DFT results

Crystal	Symmetry	Theory	Mean distance to the nearest neighbour [Å]	Lattice constant a [Å]	Lattice constant c [Å]	Mean distance from the Pb site to its 3 nearest neighbours [Å]
PtPb2	P31m	r2SCAN meta-GGA	2.818	6.626	6.180	2.837